| formula | method | valence-band edge of GaAs above that of Ge [eV] | conduction-band edge of GaAs above that of Ge [eV] |
|---|---|---|---|
| interface of GaAs grown on (001) germanium | r2SCAN | -0.75 | -0.16 |